Calculated properties

Compound & Symmetry & Case & Functional & Remark & Result \\
\hline
non-crystalline Ga-Zn oxide of metal composition Ga:Zn = 1:5 & - & O atom (bonded to 1 Ga and 3 Zn; 2.63 Å from the defect) at an O vacancy holding one H (charge -1; as H on metal; the missing O was bonded to 5 Zn; nearest metals Zn at 2.0 Å, Zn at 2.0 Å, Zn at 2.2 Å, Zn at 2.4 Å and Zn at 2.5 Å) & r2SCAN & such values missed their lab check; a learned potential made the glass; it may ionize in a larger cell; metals trap two of the electrons, and in HSE06 such forms are almost never as stable as charge +1 & ¹⁷O NMR quadrupolar coupling parameter C_Q -3.06 MHz; asymmetry parameter of the nuclear quadrupole interaction 0.42 \\
ordered Hf$_{0.5}$Zr$_{0.5}$O$_{2}$ & Pc, No. 7 & antimony substituting for hafnium (SbHf), net spin moment: 1 μB for charge -2, 0 μB for charge -3, metastable defect configuration for charge -3 & r2SCAN & one charge is never the lowest (negative U); the same atoms are lower as another defect; such values missed their lab check & structural relaxation energy of the q = -2 state from the atomic positions of the q = -3 state 1.13 eV; Huang–Rhys factor S for relaxation in charge state -2 from the geometry of charge state -3 39; effective phonon energy at charge -2, -2/-3 configuration coordinate 24 meV; effective phonon energy at charge -3, -2/-3 configuration coordinate 21 meV \\
gallium(III) phosphide & F$\bar{4}$3m, No. 216 & lattice P atom given an initial recoil energy, one 20.6 eV recoil event along [-0.08 -1 -0.75] in a 144-atom cell at 0 K, 4-fold coordinated by Ga, launched 33° from the vector to a bonded neighbour, initial line of flight passing 0.6 Å from the P atom 3.8 Å ahead & HSE06 on r²SCAN geometries & not checked against measurements & E$_{stored}$ (relaxed defect configuration) 7.38 eV \\
ordered ZnSe$_{0.25}$S$_{0.75}$ & P$\bar{4}$3m, No. 215 & tellurium substituting for sulfur (TeS), atomically ordered alloy & HSE06 & - & d$_{min}$(Te–Zn), q = +1 2.60 Å; off-center displacement of Te (charge state +1) 0.04 Å \\
initially clean (1$\bar{1}$02) facet of α-phase Al$_{2}$O$_{3}$ with HBr adsorbed to a surface density of 8.2 × 10¹⁴ molecules/cm² & - & removal of one surface atom as AlBr3(g), in-plane supercell area: 1.22 nm2 & RPBE//r²SCAN+rVV10 & not checked against measurements; a rebuilt layer, which a real surface needn't reach; an upper bound & energy of removal at the most favourable site found, using surface ligands where any are needed 0.65 eV \\
bare GeO$_{2}$(110) in the rutile structure & - & ordered monolayer of C6H6O (R-OH → RO* + H*, R = phenyl, H* on a surface anion), surface density 4.2 molecules per nm², 3 in each cell & rev-vdW-DF2 & this kind of calculation missed its lab check; sensitive to the slab's thickness; such tilts were far too large; protons moved, so the layer isn't quite the equation's product & mean tilt angle θ of the tails relative to the surface normal 25 degrees \\
pristine copper (111) substrate & - & O atom (bonded to C and Si, and to Cu of the surface; one of 2 alike) of intact adsorbed SiMe(OMe)3, θ = 1.14 nm⁻² & r²SCAN on r²SCAN+rVV10 geometries & the hole is probably overscreened in this small cell & O Bader charge (core-hole state, incl. hole charge) -0.82 e; gain in QTAIM electron population of the adsorbate due to the core hole (exaggerates the charge transfer) 0.34 \\
titanium mononitride & Fm$\bar{3}$m, No. 225 & close-packed A-type step (square microfacet) on the Ti-terminated (111) surface, unreconstructed single-layer step, vicinal (335) surface, terrace width 9.5 Å, most stable edge termination in PBEsol at mid-range chemical potentials, lowest-coordinated atom 3-fold N, excess of 1.3 N atoms per period relative to bulk plus terraces & PBEsol & - & step relaxation energy per period (unrelaxed minus relaxed) 954 meV; broken-bond count per step-edge repeat length (terrace contribution subtracted, neighbour cut-off 2.53 Å) 0.00; repeat distance along the step 2.98 Å; step height h 2.43 Å \\
gaseous Rh(hfac)(CO) & - & name: carbonyl(hexafluoroacetylacetonato)rhodium & G0W0@ωB97X-D3(BJ)//ωB97X-D3(BJ) & not checked against measurements & electron binding energy of occupied level 19, numbered downward from the highest with degenerate levels taken together 17.2 eV; electron binding energy of occupied level 20, numbered downward from the highest with degenerate levels taken together 17.7 eV; electron binding energy of occupied level 21, numbered downward from the highest with degenerate levels taken together 18.7 eV; electron binding energy of occupied level 22, numbered downward from the highest with degenerate levels taken together 18.8 eV; electron binding energy of occupied level 23, numbered downward from the highest with degenerate levels taken together 19.5 eV; electron binding energy of occupied level 24, numbered downward from the highest with degenerate levels taken together 20.6 eV \\
a 2-atom Zn cluster on bare rutile TiO2(110) & - & unreacted with the surface & rev-vdW-DF2 & the same calculation in r2SCAN+rVV10 missed its lab check; depends on the slab's thickness & energy of the heaped or upright form relative to the flat-lying form 0.43 eV \\
Aurivillius-phase SrBi2Ta2O9 & Cmc21 & interstitial Mn & G0W0@r²SCAN + r²SCAN relaxation energies & a lower state may be missing; less sure for a partly filled d or f shell; an unsure finite-size correction; the carriers may be the host's own; a charge may not be stable; the host's gap is unsure; a doubtful quasiparticle; not converged with the cell's size; not checked against measurements & transition level ε(+6/+7) measured from the VBM 0.46 eV \\
zirconium orthosilicate & I4$_{1}$/amd, No. 141 & arsenic interstitial (As$_\text{i}$), atoms exchanged with reservoirs of the pure elements & HSE06 & a lower state may be missing; the guest may have taken a host atom's site; not checked against measurements & midgap formation energy 6.49 eV; thermodynamically stable charge state at E$_{F}$ = E$_{VBM}$ + E$_{g}$/2 3 e; defect formation energy of the +3 charge state for E$_{F}$ at the valence band edge -3.19 eV \\
F$_{2}$/AlN(10$\bar{1}$0), clean surface & - & coverage 1.08 per nm², reacted: split into 2 × F (on Al), 1 F-F bond opened & r²SCAN+rVV10 & - & net Bader charge on the adsorbate's original atoms -1.84 e; VL shift upon adsorption 0.78 eV \\
reaction Ru(cymene)(tmm)* → Ru(cymene)* + tmm* on Ru(0001) precovered with 7.5 O per nm² & - & 1.59 nm² cell, cymene: p-cymene, tmm: trimethylenemethane & r²SCAN+rVV10//rev-vdW-DF2 & the same calculation in rev-vdW-DF2 missed its lab check on clean surfaces' barriers; the clean surface's value is doubtful; only an estimate, as no saddle converged; it binds differently on the clean surface & E$_{TS}$(covered) − E$_{TS}$(clean), both relative to the gas phase -0.76 eV \\
one nitrogen atom adsorbed on the bare (0001) face of β-phase Si$_{3}$N$_{4}$ & - & - & rev-vdW-DF2 & the same calculation in r2SCAN+rVV10 missed its lab check on barriers; it may sink or react before it hops; the surface is metastable, as it has a lower form & adatom migration barrier for hopping in the most favourable direction 2.332 eV \\
4H-carborundum & - & carbon–magnesium complex (C$_\text{i}$–Mg$_\text{Si}$), at the k site of the Si sublattice, magnetization 1 μB (charge state +1) and 0 μB (charge state 0), metastable geometry in charge state +1 & HISS & - & configuration coordinate displacement ΔQ for the +1/0 transition 0.89 amu^½ Å; ΔR$_{max}$ between charge states +1 and 0 0.08 Å \\
hexagonal gallium(III) nitride & - & strontium substituting for gallium (SrGa), charge 0, spin 1/2, about Cs symmetry, nucleus: Ga with 4 N at 1.93 to 1.95 Å, 4.61 Å from the atom with the most spin, mean of 2 alike & DD-PBE0 on HSE06 geometries & - & ⁶⁹Ga quadrupole coupling constant -5.02 MHz; spin-up minus spin-down electron count in the atom's Voronoi cell 0.004 electrons \\
gaseous Si(OMe)3 & - & name: trimethoxosilicon & binary-encounter-Bethe (BEB) theory on G0W0 levels//ωB97X-D3(BJ) & not checked against measurements & Maxwellian electron-impact ionization rate coefficient at T$_{e}$ = 2 eV 4.2e-16 m³/s; Maxwellian electron-impact ionization rate coefficient at T$_{e}$ = 3 eV 3.1e-15 m³/s; Maxwellian electron-impact ionization rate coefficient at T$_{e}$ = 5 eV 2e-14 m³/s; Maxwellian electron-impact ionization rate coefficient at T$_{e}$ = 10 eV 1.1e-13 m³/s \\
zinc-blende boron monophosphide & - & tungsten substituting for boron (WB), uncharged, spin magnetic moment 1 μ$_{B}$ & r²SCAN + T-matrix and Boltzmann transport & this method missed its lab check; leaves out scattering by the defect's spin or reorientation; rough, as its electronic state depends on the k-points; the force constants are rough; sensitive to a small gap between the defect's levels & n$_{defect}$ for a 10% reduction in κ$_{L}$ at 300 K 8.9e+17 per cm³; n$_{defect}$ for a 50% reduction in κ$_{L}$ at 300 K 1.7e+19 per cm³ \\
amorphous In-Zn oxide (In:Zn = 1:3) & - & O atom (bonded to 3 In; to 3 In and 1 Zn without the defect; 3.95 Å from the defect) at interstitial H (charge -1; as a hydroxyl; nearest metals Zn at 2.5 Å, Zn at 2.6 Å, Zn at 2.7 Å, Zn at 2.7 Å and Zn at 2.8 Å) & HSE06 on r²SCAN geometries & such values missed their lab check; a learned potential made the glass; it may ionize in a larger cell; metals trap two of the electrons, and in HSE06 such forms are almost never as stable as charge +1; includes a lasting rearrangement of the glass & ¹⁷O NMR quadrupolar coupling parameter C_Q 4.92 MHz \\
RhSi & Pnma & randomly placed Rh atoms on Si sites, 12.0 per 100 lattice sites, or 24% of the Si sites & r²SCAN on PBEsol geometries & the lattice partly rebuilt itself on relaxing; a cell changed shape, which a film might not allow; not fully relaxed & approximate Si share of the projected DOS at the Fermi level 4 %; approximate Rh share of the projected DOS at the Fermi level 96 % \\
amorphous SiO$_{2}$ with 4.1 OH/nm² & - & band of the umbrella of CH3 bonded to O (3 modes per cell) at the reacting site before the step O-H* + O-Hf(OMe)3* → (O)2Hf(OMe)2* + MeOH (earlier: Hf(OMe)4 monomer binds at O-H and loses OMe as MeOH), slab model with a cell area of 1.5 nm² & r²SCAN+rVV10 & such values missed their lab check in r2SCAN+rVV10; one small patch, and a learned potential made the glass & position of the band's lowest-lying mode in the harmonic approximation 1465 1/cm; harmonic frequency ω of the band's highest-frequency mode 1469 1/cm \\
c-indium sesquioxide & - & vacancy–titanium complex (VO–TiIn), 6-fold O-coordinated In site, mean distance 2.19 Å, total magnetic moment 1 μB for q = +2 and 0 μB for q = +1, metastable configuration for q = +1 & DD-r²SCAN & a lower state was found; one charge is never the lowest (negative U); the pair isn't bound at some charges; the host also self-traps holes; such values missed their lab check & free-to-bound emission linewidth at 0 K (hole capture in charge state +1) 0.40 eV \\
amorphous In-Ga-Zn-O (In:Ga:Zn = 2:3:1) & - & Ga atom (bonded to 4 O at 1.81 to 1.92 Å) (the higher in coupling of 2 such), defect-free, melt-quenched sample 8 & LAK on r²SCAN geometries & such values missed their lab check; a learned potential made the glass & ⁷¹Ga quadrupolar coupling constant C_Q 33.6 MHz \\